DFT results

r²SCAN+rVV10//rev-vdW-DF2 predicts that CCHC on O-precovered Ru(0001) (9.8 O/nm²) (simulation cell of 1.02 nm² in the surface plane) (remark: the same calculation in rev-vdW-DF2 missed its lab check on clean surfaces) has a formation energy referenced to gas-phase CH4 and H2 of 4.75 eV and a weakening of adsorption relative to the clean surface (positive if weaker) of 1.15 eV.
RPBE//rev-vdW-DF2 predicts that adsorbed N atom on NH-precovered Ir(111), NH precoverage 3.9 × 10¹⁴ cm⁻² (simulation cell of 1.03 nm² in the surface plane) (remark: the same calculation in rev-vdW-DF2 missed its lab check on clean surfaces; the layer rearranges into a lower form than its reference; the search may have missed a lower arrangement of the layer) has a formation energy referenced to gas-phase NH3 and H2 of 1.17 eV and a weakening of adsorption relative to the clean surface (positive if weaker) of 0.26 eV.
rev-vdW-DF2 gives CH2C adsorbed on the Mo(321) surface (remark: this method missed its lab check) a formation energy referenced to gas-phase CH4 and H2 of 1.07 eV.
optB88-vdW//rev-vdW-DF2 gives Rh(CO) adsorbed on the Rh(111) surface (remark: the same calculation in rev-vdW-DF2 missed its lab check) an energy of formation from Rh(s), CH4(g), H2O(g) and H2(g) of 1.92 eV.
HSE06 (relaxed in HSE06) gives Cl on O's site in amorphous InGaZnO4 of low density (5.53 g/cm³) (at an O site originally bonded to Ga at 1.85 Å, Zn at 1.93 Å, In at 2.14 Å, Fermi level at the conduction band minimum, against ½Cl2 and ½O2) (remark: a learned potential made the glass; not checked against measurements; one site in one model; the ion has left its site, so it's more like an interstitial near a neutral vacancy; includes a lasting rearrangement of the glass) a defect formation energy E^f[X^q] for q = -1 of 1.56 eV.